{"compound": "amorphous InGaZnO4 of low density (5.24 g/cm³)", "system": "O atom (bonded to 1 In, 1 Ga and 1 Zn at 1.82 to 2.17 Å), defect-free, quenched sample 3", "method": "HSE06 on r²SCAN geometries", "remark": "such values missed their lab check; a learned potential made the glass", "NQCC C_Q for ¹⁷O [MHz]": 4.35}